Simulation summary

the Sc₅In₂Al(100) surface (space group I4/mmm) (6.7 Å thick) was studied in MACE-MPA-0 (machine-learned potential), where its surface energy per unit area equals 1.1 J m-2.
Within HSE06, the CaPb₄S₅(010) surface (space group Immm) (8.8 Å thick) (remark: doubtful: it includes the strain energy of another functional's geometry) is found to have a surface energy per unit area of 0.3 J m-2.
the AgCu₆(112̄0) surface (space group R3̄) (6.8 Å thick) was studied in PET-MAD-S 1.6 (machine-learned potential), where its surface energy per unit area equals 1.6 J m-2.
Within vdW-DF2, the Mg₂NiGa₃(010) surface (space group Cmcm) (12.7 Å thick) (remark: doubtful: it includes the strain energy of another functional's geometry) is found to have a surface energy per unit area of 0.6 J m-2.
the LaPd₅Ag₂(100) surface (space group I4/mmm) (8.3 Å thick) was studied in HSE06 (remark: doubtful: it includes the strain energy of another functional's geometry), where its surface energy per unit area equals 1.2 J m-2.
the TiMn₂Pt₃(010) surface (space group Cmmm) (5.9 Å thick) was studied in PBEsol (remark: not the ground state), where its surface energy per unit area equals 2.2 J m-2.
the YIrGa(001) surface (space group Pnma) (15.4 Å thick) was studied in LDA (remark: doubtful: it includes the strain energy of another functional's geometry), where its surface energy per unit area equals 1.9 J m-2.
the Ti₃MoIr(001) surface (space group Cmcm) (6.6 Å thick) was studied in r²SCAN, where its surface energy per unit area equals 2.4 J m-2.
Within r2SCAN+rVV10, the NaRhF₆(001) surface (space group Fm3̄m) (4.2 Å thick) (remark: doubtful: it includes the strain energy of another functional's geometry) is found to have a surface energy per unit area of 0.1 J m-2.
Within optB86b-vdW, the AuSn₄(110) surface (space group I4₁/a) (4.4 Å thick) (remark: doubtful: it includes the strain energy of another functional's geometry) is found to have a surface energy per unit area of 0.6 J m-2.
Within HISS, the AlSnS₂(112̄0) surface (space group R3̄m) (8.6 Å thick) (remark: doubtful: it includes the strain energy of another functional's geometry) is found to have a surface energy per unit area of 0.5 J m-2.
Within PBEsol, the (11-20) surface of BaMg2Zn2Ge2 (space group R-3m) (4.5 Å film) is found to have a surface energy per unit area of 0.6 J m-2.
Within PET-OMat-S (machine-learned potential), the scandium monosulphide(101̄0) surface (space group P6₃/mmc) (12.3 Å thick) is found to have a surface energy per unit area of 0.8 J m-2.
the GaAlBAs₃(100) surface (space group Imm2) (3.8 Å thick) was studied in r²SCAN, where its surface energy per unit area equals 0.6 J m-2.
Within r²SCAN, the Y₂NiZn(110) surface (space group Fm3̄m) (12.1 Å thick) is found to have a surface energy per unit area of 1.1 J m-2.
The (001) surface of PtPd4Cu4 (space group I4/mmm) (3.7 Å film) was studied in r2SCAN+rVV10 (remark: doubtful: it includes the strain energy of another functional's geometry), where its surface energy per unit area equals 2.1 J m-2.